{"formula": "barium niobium oxide Ba2Nb5O9", "sg": "P4/mmm", "case": "+1% (001) biaxial strain", "xc": "PBEsol+DMFT", "largest screened d-shell local moment in the paramagnetic phase [μ_B]": 0.161, "max. instantaneous d moment [μ_B]": 1.554, "quasiparticle mass enhancement": 1.167}
{"formula": "intermetallic CoVAl", "sg": "I4mm", "xc": "PBEsol", "density of states N(E) averaged over approximately EF ± 0.2 eV [states/eV per atom]": 0.967, "mean carrier speed at the Fermi energy [10⁵ m/s]": 2.004}